Simulation summary

At the DFT-PBEsol level, Co6Ru (C2/m, no. 12) shows a net magnetic moment μ of 1.15 Bohr magnetons per atom.
At the DFT-PBE level, a (001) film of TiSe (about 9 Å thick, with B for the outermost Se) shows a net magnetic moment μ of 0.09 Bohr magnetons per atom.
According to DFT-PBEsol, Cl5Eu4F3 (P-43m, no. 215) has a net magnetic moment μ of 2.33 Bohr magnetons per atom.
According to DFT-PBE, the (1 1 0) surface plane of CoFePd2 (Pmmm, no. 47) (slab thickness = 4.4 Å) has a net magnetic moment μ of 1.46 Bohr magnetons per atom.
According to rev-vdW-DF2, a sheet of CdCl2-type Cl2Mn (1-layer) (remark: not the ground state) has a net magnetic moment μ of 1.67 Bohr magnetons per atom.
At the DFT (LDA) level, a sheet of 1T-CrTe2 (3-layer-thick film) shows a net magnetic moment μ of 0.83 Bohr magnetons per atom.
According to DFT-r2SCAN, a sheet of Cr2SSeTe4V (remark: not the ground state) has a net magnetic moment μ of 0.69 Bohr magnetons per atom.
At the revPBE level, the (0 0 1) surface plane of Fe4Ni (I4/mmm, no. 139) (slab thickness = 7.1 Å) shows a net magnetic moment μ of 2.40 Bohr magnetons per atom.
At the DFT-PBEsol level, NbSe8TaTiV (P-1, no. 2) shows a net magnetic moment μ of 0.18 Bohr magnetons per atom.
At the DFT-PBEsol level, the (10-10) surface plane of BiMn (P63/mmc, no. 194) (slab thickness = 7.3 Å) shows a net magnetic moment μ of 1.79 Bohr magnetons per atom.
At the DFT-PBEsol level, the (0 0 1) surface plane of β-Co (slab thickness = 13.8 Å) shows a net magnetic moment μ of 1.69 Bohr magnetons per atom.
According to DFT (LDA), the (1 0 0) surface plane of α-CuO6V2 (P-1, no. 2) (slab thickness = 6.7 Å) (remark: doubtful) has a net magnetic moment μ of 0.05 Bohr magnetons per atom.
At the DFT-PBEsol level, the (1 1 0) surface plane of Fe2PdPt (Pmmm, no. 47) (slab thickness = 6.5 Å) shows a net magnetic moment μ of 1.70 Bohr magnetons per atom.
According to DFT-PBEsol, the (1 1 0) surface plane of AgAlCoPt (F-43m, no. 216) (slab thickness = 6.4 Å) (remark: doubtful) has a net magnetic moment μ of 0.32 Bohr magnetons per atom.
At the DFT-PBE level, the (1 1 0) surface plane of L10 NiPd (P4/mmm, no. 123) (slab thickness = 7.7 Å) shows a net magnetic moment μ of 0.59 Bohr magnetons per atom.
At the DFT-PBE level, a sheet of InSe4V (P2/m, no. 10) (1-layer) shows a net magnetic moment μ of 0.09 Bohr magnetons per atom.
According to DFT-PBE, the (11-20) surface plane of FeNi (P-6m2, no. 187) (slab thickness = 6.3 Å) has a net magnetic moment μ of 1.76 Bohr magnetons per atom.
According to DFT-PBEsol, the (1 1 0) surface plane of Fe2MnNi3 (Pmmm, no. 47) (slab thickness = 6.1 Å) has a net magnetic moment μ of 1.81 Bohr magnetons per atom.
At the DFT-PBEsol level, FeMoSi2 (P21, no. 4) shows a net magnetic moment μ of 0.07 Bohr magnetons per atom.
According to DFT (LDA), the (100) surface of Co2PtAl (I4/mmm) (9.1 Å film) has a net magnetic moment μ of 0.69 Bohr magnetons per atom.
At the DFT-PBEsol level, the (1 1 0) surface plane of MnPbTiZn (Pmm2, no. 25) (slab thickness = 7.1 Å) (remark: doubtful) shows a net magnetic moment μ of 0.63 Bohr magnetons per atom.
According to DFT-PBE, KNiO2Rb (Cmcm, no. 63) has a net magnetic moment μ of 0.40 Bohr magnetons per atom.
At the DFT-PBEsol level, the (100) surface of CaRuO3 (Pnma) (11.1 Å film) shows a net magnetic moment μ of 0.30 Bohr magnetons per atom.
According to DFT-PBE, CeCu2GeSi (I4mm, no. 107) has a net magnetic moment μ of 0.09 Bohr magnetons per atom.
According to DFT (LDA), the (11-20) surface plane of FePd (R-3m, no. 166) (slab thickness = 8.1 Å) has a net magnetic moment μ of 1.66 Bohr magnetons per atom.
At the DFT-PBEsol level, the (11-20) surface plane of ordered FeNiAs0.5P0.5 (R-3m, no. 166) (slab thickness = 3.7 Å) shows a net magnetic moment μ of 0.69 Bohr magnetons per atom.
At the DFT-PBEsol level, the (11-20) surface plane of AgCo (P-6m2, no. 187) (slab thickness = 9.3 Å) shows a net magnetic moment μ of 0.91 Bohr magnetons per atom.
At the PBE+D2 level, ordered TiCl1.5I1.5 (Pm, no. 6) shows a net magnetic moment μ of 0.02 Bohr magnetons per atom.
At the DFT-r2SCAN level, Mn2Fe3 (Fmmm) shows a net magnetic moment μ of 1.75 Bohr magnetons per atom.
According to DFT (LDA), Co2FeNi (P4/mmm, no. 123) has a net magnetic moment μ of 1.66 Bohr magnetons per atom.
According to DFT-PBE, the (0 0 1) surface plane of Co2Fe2Mn (C2/m, no. 12) (slab thickness = 4.5 Å) has a net magnetic moment μ of 2.29 Bohr magnetons per atom.
According to DFT (LDA), BCoFe (Fmmm, no. 69) has a net magnetic moment μ of 0.87 Bohr magnetons per atom.